Within DFT-PBEsol, Mo$_4$Ru in I4/mmm (at a pressure of 4.5 GPa) is found to have a DOS within ~0.2 eV of E$_F$ of 0.854 states/eV per atom. Within DFT-PBEsol, C$_3$Ti$_2$V in Immm is found to have a DOS within ~0.2 eV of E$_F$ of 0.331 states/eV per atom. NiAs-type CrSb in P63/mmc was studied in DFT-PBE, where its DOS within ~0.2 eV of E$_F$ equals 0.579 states/eV per atom, its mean Fermi velocity ⟨v$_F$⟩ equals 4.545 10⁵ m/s, its spin polarisation in the vicinity of the Fermi level equals 25.14 % and its largest atomic spin magnetic moment equals 2.644 μB. Experimentally, it has an ordered moment of 2.7 μB (hexagonal, for Cr, neutron diffraction). Within vdW-DF-cx, K2RuMoO6 in P4/mmm is found to have a DOS within ~0.2 eV of E$_F$ of 0.346 states/eV per atom. Within DFT-PBE, Ru$_2$TiW in P4/mmm is found to have a DOS within ~0.2 eV of E$_F$ of 0.718 states/eV per atom and a mean Fermi velocity ⟨v$_F$⟩ of 4.496 10⁵ m/s. MnP-type IrSi (constrained to the PtSi lattice) was studied in DFT-PBE, where its DOS within ~0.2 eV of E$_F$ equals 0.581 states/eV per atom. Within DFT-PBE, CsCl-type MgPd is found to have a DOS within ~0.2 eV of E$_F$ of 0.433 states/eV per atom. Within DFT-PBEsol, MoN$_2$Ti in P$\bar{3}$m1 (constrained to the HfMoN$_2$ lattice) (remark: doubtful) is found to have a DOS within ~0.2 eV of E$_F$ of 0.294 states/eV per atom. Pt4Pd2GeSi2 in Immm (+3% uniaxial strain along [010]) was studied in MS2, where its DOS within ~0.2 eV of E$_F$ equals 0.319 states/eV per atom. Within DFT-PBEsol, CoAgCu6 in P4/mmm (-2% biaxial strain in the (001) plane) is found to have a DOS within ~0.2 eV of E$_F$ of 0.617 states/eV per atom, a spin polarisation in the vicinity of the Fermi level of -61.77 % and a largest atomic spin magnetic moment of 1.336 μB. Within DFT (LDA), Y2CO in R-3m (remark: doubtful) is found to have a DOS within ~0.2 eV of E$_F$ of 0.134 states/eV per atom. Within DFT-PBE, Nb2CO in P-6m2 (+3% shear strain between [11-20] and [1-100]) is found to have a DOS within ~0.2 eV of E$_F$ of 0.114 states/eV per atom, a total energy per atom referenced to zero strain of 4.490 meV per atom and a tangential stress of 4.384 GPa. Within DFT-PBEsol, rock-salt YAs in Fm-3m is found to have a DOS within ~0.2 eV of E$_F$ of 0.116 states/eV per atom. Within DFT-PBEsol, Ag in Im-3m is found to have a DOS within ~0.2 eV of E$_F$ of 0.279 states/eV per atom and a mean Fermi velocity ⟨v$_F$⟩ of 13.77 10⁵ m/s. NiSi in Fm-3m was studied in optB86b-vdW, where its DOS within ~0.2 eV of E$_F$ equals 0.579 states/eV per atom, its mean Fermi velocity ⟨v$_F$⟩ equals 8.072 10⁵ m/s and its E − E(P213) equals 404.3 meV per atom. BaO$_6$PbS in F$\bar{4}$3m was studied in DFT (LDA), where its DOS within ~0.2 eV of E$_F$ equals 1.213 states/eV per atom, its G$_H$ equals 35.59 GPa, its Young's modulus E in the Hill approximation equals 96.61 GPa, its C$_{11}$ equals 214.1 GPa, its C$_{12}$ equals 62.23 GPa and its C$_{44}$ equals 20.24 GPa. Within PBE+rVV10L, Zr2GaS3 in P-3m1 (at 0.5 GPa) is found to have a DOS within ~0.2 eV of E$_F$ of 0.294 states/eV per atom. Within DFT-PBEsol, Ga2NP in P-6m2 (on the lattice of Al2NP) (remark: doubtful) is found to have a DOS within ~0.2 eV of E$_F$ of 0.069 states/eV per atom. BaSrNb2O6 in P4/mmm was studied in DFT-PBE (remark: doubtful), where its DOS within ~0.2 eV of E$_F$ equals 0.262 states/eV per atom. Ag3Zn3Sn2 in Pm (-0.5% biaxial strain in the (010) plane) was studied in DFT-PBEsol, where its DOS within ~0.2 eV of E$_F$ equals 0.295 states/eV per atom, its total energy per atom referenced to zero strain equals 0.349 meV per atom and its half-trace of the in-plane stress tensor (compression negative) equals -0.384 GPa. Within DFT-PBE, B$_3$InP$_4$ in R3m (at a pressure of 3 GPa) is found to have a DOS within ~0.2 eV of E$_F$ of 0.190 states/eV per atom. Within DFT-PBE, RuIrSi4 in R-3m (remark: doubtful) is found to have a DOS within ~0.2 eV of E$_F$ of 0.550 states/eV per atom. Within DFT-PBE, AlNb$_6$Sb in Pm$\bar{3}$ (+1.5% axial strain along [111] at fixed cross-section) is found to have a DOS within ~0.2 eV of E$_F$ of 1.385 states/eV per atom, a total energy per atom referenced to zero strain of 2.049 meV per atom and an applied uniaxial stress (σ > 0 for tension) of 2.980 GPa. Within DFT-PBE, HfMoN$_2$ in P4/mmm is found to have a DOS within ~0.2 eV of E$_F$ of 0.636 states/eV per atom and a mean Fermi velocity ⟨v$_F$⟩ of 4.818 10⁵ m/s. ordered WSi$_{1.5}$Ge$_{0.5}$ in Amm2 was studied in DFT (LDA), where its DOS within ~0.2 eV of E$_F$ equals 0.116 states/eV per atom. A free-standing 2D crystal of HfMoS$_4$ (+0.75% equibiaxial in-plane strain) was studied in PBE+SOC, where its DOS within ~0.2 eV of E$_F$ equals 0.562 states/eV per atom, its total energy per atom referenced to zero strain equals 1.599 meV per atom and its avg. in-plane σ$_{2D}$ (tension > 0) equals 0.943 N/m. B2 RhAl in Pm-3m (at 7.5 GPa) was studied in DFT-PBEsol, where its DOS within ~0.2 eV of E$_F$ equals 0.247 states/eV per atom, its mean Fermi velocity ⟨v$_F$⟩ equals 5.957 10⁵ m/s, its ħω_p (directional average) equals 4.990 eV and its orientationally averaged ρλ figure of merit equals 16.89 10⁻¹⁶ Ω m². Within DFT-PBE, NiPt$_2$Si$_4$Ti in Pm is found to have a DOS within ~0.2 eV of E$_F$ of 0.569 states/eV per atom. Al$_3$NiPt in P3m1 (at a pressure of 12 GPa) was studied in WC, where its DOS within ~0.2 eV of E$_F$ equals 0.199 states/eV per atom. infinite-layer CuO$_2$Sr in P4/mmm was studied in DFT (LDA) (remark: doubtful), where its DOS within ~0.2 eV of E$_F$ equals 0.174 states/eV per atom. Within PW91, PbS$_3$Ti in Pm$\bar{3}$m (at a pressure of 6 GPa) is found to have a DOS within ~0.2 eV of E$_F$ of 0.302 states/eV per atom. C$_2$Hf$_3$ in P6$_3$/mmc (at a pressure of 6 GPa) was studied in rVV10, where its DOS within ~0.2 eV of E$_F$ equals 0.261 states/eV per atom.